Simulation summary

[DFT-r2SCAN] amorphous 2:1:2 indium-gallium-zinc oxide, O atom (bonded to 2 Ga and 2 Zn; 2.98 Å from the defect) at an O vacancy holding one H (charge +1; as H on metal; the missing O was bonded to 2 In and 1 Zn; nearest metals In at 2.0 Å, Zn at 2.1 Å, In at 2.1 Å, Zn at 2.9 Å and Ga at 3.6 Å) (remark: not checked against measurements; a learned potential made the glass; without the cell's charged background, about 0.2 eV higher per unit of positive charge; with the core hole its sign may differ): ΔEB(O 1s, initial state) with respect to the pristine-film O average = 0.62 eV, initial-state contribution to the O 1s binding energy shift, referenced to the same atom with no defect present = 0.15 eV
[DFT-r2SCAN] amorphous Ga-Zn mixed oxide with a molar Ga-to-Zn ratio of 5:1, O atom (bonded to 2 Ga and 1 Zn; 2.78 Å from the defect) at an O vacancy (charge +2; the missing O was bonded to 2 Ga and 1 Zn; nearest metals Ga at 2.1 Å, Ga at 2.5 Å, Zn at 2.6 Å, Ga at 2.9 Å and Ga at 3.3 Å) (remark: not checked against measurements; a learned potential made the glass; includes a lasting rearrangement of the glass; without the cell's charged background, about 0.2 eV higher per unit of positive charge; with the core hole its sign may differ): ΔEB(O 1s, initial state) with respect to the pristine-film O average = -0.28 eV, initial-state contribution to the O 1s binding energy shift, referenced to the same atom with no defect present = -0.01 eV
[DFT-r2SCAN] amorphous 3:1:1 indium-gallium-zinc oxide, O atom (bonded to 3 In and 1 Zn; 3.78 Å from the defect) at interstitial H (charge +1; as a hydroxyl; nearest metals In at 2.6 Å, Ga at 2.7 Å, In at 2.7 Å, In at 2.9 Å and In at 3.0 Å) (remark: not checked against measurements; a learned potential made the glass; without the cell's charged background, about 0.2 eV higher per unit of positive charge; with the core hole its sign may differ): ΔEB(O 1s, initial state) with respect to the pristine-film O average = 0.10 eV, initial-state contribution to the O 1s binding energy shift, referenced to the same atom with no defect present = 0.05 eV
[DFT-r2SCAN] amorphous In-Zn mixed oxide with a molar In-to-Zn ratio of 2:1, O atom (bonded to 4 In; 3.15 Å from the defect) at an O vacancy holding one H (charge -1; as H on metal; the missing O was bonded to 3 In; nearest metals In at 1.8 Å, In at 2.1 Å, In at 2.7 Å, In at 3.5 Å and In at 3.6 Å) (remark: not checked against measurements; a learned potential made the glass; it may ionize in a larger cell; metals trap two of the electrons, and in HSE06 such forms are almost never as stable as charge +1; without the cell's charged background, about 0.2 eV higher per unit of positive charge; with the core hole its sign may differ): ΔEB(O 1s, initial state) with respect to the pristine-film O average = 0.15 eV, initial-state contribution to the O 1s binding energy shift, referenced to the same atom with no defect present = -0.15 eV